DFT results

Within r2SCAN+rVV10, CuMoTeO6 (space group P-421m, #113) is found to have an in-plane (ab) electron effective mass of 3.1 mₑ and an effective electron mass in the c direction of 15 mₑ.